Calculated properties

RhIr3CaSr (R-3m)
functional: LAK
remark: doubtful: it includes the strain energy of another functional's geometry
energy of formation: -0.4 eV per atom